{"compound": "amorphous SiO2 with 4.1 F per nm²", "system": "etch step (*O)2SiF2 + HF(g) + HF(g) → (*O)SiF3 + *OH + HF(g) (HF breaking the Si-O back bond, with a second HF as the proton's relay; once the site has reacted with 1 HF), at the Si that starts bonded to F at 1.56, F at 1.57, O at 1.60 and O at 1.60 Å, whose 1.60 Å bond breaks, 1.45 nm² cell", "method": "RPBE//r2SCAN+rVV10", "remark": "not checked against measurements; one patch of a glass that a learned potential made; one site of one small amorphous model; the surface is metastable, as it has a lower form", "co-adsorption energy of the two reactant molecules (negative if bound) [eV]": 0.00, "overall reaction energy (isolated reactants to isolated products) [eV]": -0.24, "reaction energy before product desorption (relative to isolated reactants) [eV]": -0.49, "desorption energy of the gas-phase product [eV]": 0.25}